{"formula": "NiSi₂", "sg": "#225", "case": "Nᵢ migration, under 1 bar of N2, as if the solution stayed dilute and no compound formed", "xc": "PBEsol + harmonic transition-state theory on rescaled r2SCAN geometries and vibrations", "remark": "not checked against measurements", "log10 P (permeability in atoms/m/s, T = 100 °C)": -4.0, "log10 P (permeability in atoms/m/s, T = 400 °C)": 6.3, "log10 P (permeability in atoms/m/s, T = 800 °C)": 11.0}
{"formula": "MoP", "sg": "P-6m2", "case": "F migration by the interstitial mechanism, in the fastest direction, along [001], under 1 bar of F2, as if the solution stayed dilute and no compound formed", "xc": "r2SCAN+rVV10 + harmonic transition-state theory on rescaled r2SCAN geometries and vibrations", "remark": "not checked against measurements", "log10 P (permeability in atoms/m/s, T = 100 °C)": -24.9, "log10 P (permeability in atoms/m/s, T = 400 °C)": -5.5, "log10 P (permeability in atoms/m/s, T = 800 °C)": 3.5}
{"formula": "Ta", "sg": "#136", "case": "Bᵢ migration, in the fastest direction, within the (001) plane, under 1 bar each of B2H6 and H2, as if the solution stayed dilute and no compound formed", "xc": "RPBE + harmonic transition-state theory on rescaled r2SCAN geometries and vibrations", "remark": "the same calculation in r2SCAN missed its lab check on diffusivities; beyond the dilute limit, so only a formal value", "log10 P (permeability in atoms/m/s, T = 100 °C)": 19.9, "log10 P (permeability in atoms/m/s, T = 400 °C)": 23.4, "log10 P (permeability in atoms/m/s, T = 800 °C)": 25.1}
{"formula": "NbC", "sg": "Fm-3m", "case": "Cl migration by the interstitial mechanism, at rest Cl takes a site of C and pushes that atom out, under 1 bar each of HCl and H2, as if the solution stayed dilute and no compound formed", "xc": "r2SCAN+rVV10 + harmonic transition-state theory on rescaled r2SCAN geometries and vibrations", "remark": "not checked against measurements; the defect's cell may have distorted, which slightly raises its energy; the small cell strains the interstitial, raising its energy; the small cell strains the saddle, raising its energy; a lower path may have been missed; reaching this path from the most stable site may cost more", "log10 P (permeability in atoms/m/s, T = 100 °C)": -140.7, "log10 P (permeability in atoms/m/s, T = 400 °C)": -70.4, "log10 P (permeability in atoms/m/s, T = 800 °C)": -37.7}
{"formula": "TiSi₂", "sg": "#63", "case": "Pᵢ migration, at rest P takes a site of Si and pushes that atom out, in the fastest direction, along [001], under 1 bar of P2, as if the solution stayed dilute and no compound formed", "xc": "PBEsol + harmonic transition-state theory on rescaled r2SCAN geometries and vibrations", "remark": "not checked against measurements; the lowest interstitial has a host atom off its site, which may take a high barrier to reach; in the undisturbed crystal it would dissolve less, bind to vacancies more strongly and perhaps move faster; one saddle of the network is mostly a move of host atoms, with an assumed prefactor; a lower path may have been missed; reaching this path from the most stable site may cost more", "log10 P (permeability in atoms/m/s, T = 100 °C)": -37.1, "log10 P (permeability in atoms/m/s, T = 400 °C)": -13.0, "log10 P (permeability in atoms/m/s, T = 800 °C)": -1.7}
{"formula": "IrSi", "sg": "#62", "case": "Sᵢ migration, on the way S takes a site of Si and pushes that atom out, in the fastest direction, along [001], under 1 bar of S2, as if the solution stayed dilute and no compound formed", "xc": "r2SCAN + harmonic transition-state theory", "remark": "not checked against measurements; one saddle of the network is mostly a move of host atoms, with an assumed prefactor", "log10 P (permeability in atoms/m/s, T = 100 °C)": -39.2, "log10 P (permeability in atoms/m/s, T = 400 °C)": -14.0, "log10 P (permeability in atoms/m/s, T = 800 °C)": -2.3}
{"formula": "IrO2", "sg": "P42/mnm", "case": "P migration by the interstitial mechanism, in the fastest direction, along [001], under 1 bar each of PH3 and H2, as if the solution stayed dilute and no compound formed", "xc": "r2SCAN + harmonic transition-state theory", "remark": "not checked against measurements; one saddle of the network is mostly a move of host atoms, with an assumed prefactor; reaching this path from the most stable site may cost more", "log10 P (permeability in atoms/m/s, T = 100 °C)": -32.3, "log10 P (permeability in atoms/m/s, T = 400 °C)": -7.8, "log10 P (permeability in atoms/m/s, T = 800 °C)": 3.7}
{"formula": "ZrSi₂", "sg": "#63", "case": "Pᵢ migration, at rest P takes a site of Si and pushes that atom out, in the fastest direction, along [100], under 1 bar each of PH3 and H2, as if the solution stayed dilute and no compound formed", "xc": "r2SCAN+rVV10 + harmonic transition-state theory on rescaled r2SCAN geometries and vibrations", "remark": "not checked against measurements; one saddle of the network is mostly a move of host atoms, with an assumed prefactor; a lower path may have been missed", "log10 P (permeability in atoms/m/s, T = 100 °C)": -28.8, "log10 P (permeability in atoms/m/s, T = 400 °C)": -5.8, "log10 P (permeability in atoms/m/s, T = 800 °C)": 5.1}
{"formula": "Co", "sg": "#194", "case": "Fᵢ migration, ferromagnetic, under 1 bar of F2, as if the solution stayed dilute and no compound formed", "xc": "RPBE + harmonic transition-state theory", "remark": "not checked against measurements", "log10 P (permeability in atoms/m/s, T = 100 °C)": -10.2, "log10 P (permeability in atoms/m/s, T = 400 °C)": 2.5, "log10 P (permeability in atoms/m/s, T = 800 °C)": 8.4}
{"formula": "Ni₃Al", "sg": "#221", "case": "Iᵢ migration, at rest I takes a site of Al and pushes that atom out, under 1 bar of I2, as if the solution stayed dilute and no compound formed", "xc": "RPBE + harmonic transition-state theory on rescaled r2SCAN geometries and vibrations", "remark": "not checked against measurements; run without spin, though r2SCAN would give the crystal moments; the lowest interstitial has a host atom off its site, which may take a high barrier to reach; in the undisturbed crystal it would dissolve less, bind to vacancies much more strongly and perhaps move faster; the small cell strains the interstitial, raising its energy; the small cell strains the saddle, raising its energy; one saddle of the network is mostly a move of host atoms, with an assumed prefactor; reaching this path from the most stable site may cost more", "log10 P (permeability in atoms/m/s, T = 100 °C)": -80.9, "log10 P (permeability in atoms/m/s, T = 400 °C)": -37.1, "log10 P (permeability in atoms/m/s, T = 800 °C)": -16.9}
{"formula": "Os", "sg": "#194", "case": "Fᵢ migration, in the fastest direction, along [001], under 1 bar of F2, as if the solution stayed dilute and no compound formed", "xc": "RPBE + harmonic transition-state theory on rescaled r2SCAN geometries and vibrations", "remark": "not checked against measurements; reaching this path from the most stable site may cost more", "log10 P (permeability in atoms/m/s, T = 100 °C)": -68.2, "log10 P (permeability in atoms/m/s, T = 400 °C)": -29.7, "log10 P (permeability in atoms/m/s, T = 800 °C)": -11.8}
{"formula": "Mo₃Si", "sg": "#223", "case": "Pᵢ migration, under 1 bar of P2, as if the solution stayed dilute and no compound formed", "xc": "RPBE + harmonic transition-state theory on rescaled r2SCAN geometries and vibrations", "remark": "not checked against measurements", "log10 P (permeability in atoms/m/s, T = 100 °C)": -43.2, "log10 P (permeability in atoms/m/s, T = 400 °C)": -16.2, "log10 P (permeability in atoms/m/s, T = 800 °C)": -3.6}
{"formula": "NiSi", "sg": "#62", "case": "Oᵢ migration, in the fastest direction, along [010], under 1 bar each of H2O and H2, as if the solution stayed dilute and no compound formed", "xc": "PBEsol + harmonic transition-state theory on rescaled r2SCAN geometries and vibrations", "remark": "not checked against measurements", "log10 P (permeability in atoms/m/s, T = 100 °C)": -19.7, "log10 P (permeability in atoms/m/s, T = 400 °C)": -2.0, "log10 P (permeability in atoms/m/s, T = 800 °C)": 6.3}
{"formula": "Ni₂Si", "sg": "#62", "case": "Clᵢ migration, in the fastest direction, along [010], under 1 bar each of HCl and H2, as if the solution stayed dilute and no compound formed", "xc": "r2SCAN+rVV10 + harmonic transition-state theory on rescaled r2SCAN geometries and vibrations", "remark": "not checked against measurements; the small cell strains the interstitial, raising its energy; the small cell strains the saddle, raising its energy; an unconverged hop may be higher", "log10 P (permeability in atoms/m/s, T = 100 °C)": -84.8, "log10 P (permeability in atoms/m/s, T = 400 °C)": -39.4, "log10 P (permeability in atoms/m/s, T = 800 °C)": -18.3}
{"formula": "TaN", "sg": "P-62m", "case": "He migration by the interstitial mechanism, in the fastest direction, along [001], under 1 bar of He, as if the solution stayed dilute and no compound formed", "xc": "RPBE + harmonic transition-state theory on rescaled r2SCAN geometries and vibrations", "remark": "not checked against measurements", "log10 P (permeability in atoms/m/s, T = 100 °C)": -54.8, "log10 P (permeability in atoms/m/s, T = 400 °C)": -23.4, "log10 P (permeability in atoms/m/s, T = 800 °C)": -8.8}
{"formula": "HfN", "sg": "Fm-3m", "case": "I migration by the interstitial mechanism, at rest I takes a site of N and pushes that atom out, under 1 bar of I2, as if the solution stayed dilute and no compound formed", "xc": "PBEsol + harmonic transition-state theory on rescaled r2SCAN geometries and vibrations", "remark": "not checked against measurements; the lowest interstitial has a host atom off its site, which may take a high barrier to reach; the small cell strains the interstitial, raising its energy; the small cell strains the saddle, raising its energy; a lower path may have been missed; reaching this path from the most stable site may cost more", "log10 P (permeability in atoms/m/s, T = 100 °C)": -218.3, "log10 P (permeability in atoms/m/s, T = 400 °C)": -113.2, "log10 P (permeability in atoms/m/s, T = 800 °C)": -64.3}